Calculated properties

Si2CN4 in Aea2, Mo on Si's site by r²SCAN (remark: this charge state isn't settled) -> d_min(Mo–N), q = -2 2.03 Å, Mo off-site displacement, q = -2 0.74 Å